r²SCAN run on hexagonal InP [No. 186], wurtzite structure, in tension along [10-10], other stresses relaxed finished: distance between the In-P neighbours that the load stretches most (at 0% tensile strain) = 2.555 Å, distance between the In-P neighbours that the load stretches most (at 1% tensile strain) = 2.564 Å, distance between the In-P neighbours that the load stretches most (at 2.5% tensile strain) = 2.580 Å, distance between the In-P neighbours that the load stretches most (at 5% tensile strain) = 2.608 Å, distance between the In-P neighbours that the load stretches most (at 7.5% tensile strain) = 2.642 Å, distance between the In-P neighbours that the load stretches most (at 10% tensile strain) = 2.681 Å